| Crystal | Symmetry | System | Method | Remark | Result | measured |
|---|---|---|---|---|---|---|
| M'-type YTaO₄ | - | neutral vacant O site (4-fold site), supercell size: 24 atoms, reference: pure elements | GGA-PBE | - | defect formation energy 5.9 eV | - |
| ZrTiSiGe(010) slab | P2₁/m, no. 11 | 3.7 Å thick film | GGA-PBEsol | - | density of states within about 0.2 eV of the Fermi level 1.132 states/eV per atom | - |
| Sn₂S₃Se | Imm2, no. 44 | substitutional Al impurity at the Sn site (next to 5 S and 1 Se), 12.5% Al-doped | DFT-LDA | - | computed gap between filled and empty levels 0.000 eV | - |
| CuNbO₃(112̄0) slab | R3̄c, no. 167 | 5.1 Å thick film | GGA-PBEsol | - | surface energy 0.8 J/m2 | - |
| Hf₂ZrS₆ | R3̄, no. 148 | 2D slab, 1L | HSE06@PBE | - | ionization energy 6.9 eV | - |
| HfTiN | Cmmm, no. 65 | neutral vacant Ti site, supercell size: 24 atoms, reference: pure elements | PET-OMat-S (machine-learned potential) | - | defect formation energy 3.5 eV | - |
| wurtzite CdSe | P63mc | (10-10) surface, 7.5 Å film | PBE+D3(BJ) | - | surface energy 0.4 J/m2 | - |
| Cr₃B₄(100) slab | Immm, no. 71 | 7.2 Å thick film | r2SCAN meta-GGA | doubtful | density of states within about 0.2 eV of the Fermi level 0.690 states/eV per atom | - |
| MgCdS₂(112̄0) slab | P3m1, no. 156 | 4.1 Å thick film | revPBE+D3 | - | electron affinity 3.3 eV | - |
| CuPt-ordered In₂PAs | - | - | GGA-PBEsol | doubtful: the gap is so narrow that the bands may be crossed or inverted | computed band gap 0.0 eV | - |
| TiIrO₄(010) slab | P2₁/c, no. 14 | 4.6 Å thick film | GGA-PBEsol | - | surface energy 1.5 J/m2 | - |
| moganite (SiO₂) | - | (001) face, 13.7 Å thick film | r2SCAN meta-GGA | - | surface energy 2.4 J/m2 | SiO2 (amorphous): mean surface energy 0.259 J/m² (296 K, heat of solution) |
| CdCl2 | P-4m2 | sheet, 1 layer | HSE06@PBE | - | ionization energy 9.0 eV | - |
| pyrite-type PtBi₂(001) slab | Pa3̄, no. 205 | 13.4 Å thick film | GGA-PBEsol | - | surface energy 0.7 J/m2 | - |
| CuPt-ordered Ga₂AsSb | - | neutral antisite As on the Sb sublattice, supercell size: 28 atoms, reference: pure elements | SevenNet-0 (machine-learned potential) | - | defect formation energy -0.5 eV | - |
| hexagonal diamond Si | P63/mmc | (0001) surface, 15.9 Å film, hydrogen-capped | GGA-PBE | - | ionization energy 4.5 eV | - |
| Fe₃MnPtNi | P4mm, no. 99 | - | DFT-LDA | doubtful | computed band gap 0.0 eV | - |
| CoNiSi4 | C2/m | - | GGA-PBE | - | energy of formation -0.4 eV/atom | - |
| Sr₃HfTaNbO₉ | Amm2, no. 38 | - | GGA-PBE | doubtful: it includes the strain energy of another functional's geometry | energy of mixing from Sr3HfNb2O9 and Sr3HfTa2O9 in the Cmmm structure -7.646 meV/atom | - |
| FeNiB₂(010) slab | P2₁/m, no. 11 | 4.5 Å thick film | PET-MAD-S 1.6 (machine-learned potential) | - | surface energy 3.0 J/m2 | - |
| BiSb₃Se₃Te₃ | Cm, no. 8 | 2D slab, 1L | PBE+D3 | - | mean electron mass 0.11 m_e | - |
| monoclinic HfO₂(010) slab | - | 10.4 Å thick film | HSE06@PBE | - | ionization energy 4.9 eV | - |
| TiIrSi₂(010) slab | Pmc2₁, no. 26 | 9.3 Å thick film | DFT-LDA | - | density of states within about 0.2 eV of the Fermi level 0.711 states/eV per atom | - |
| Ge₃SiC | R3m, no. 160 | substitutional Al impurity at the Si site (site 1 of 2), 1 out of 8 | vdW-DF-C09 | doubtful | net spin moment of the cell 0.298 μB; largest spin moment on one atom 0.036 μB | - |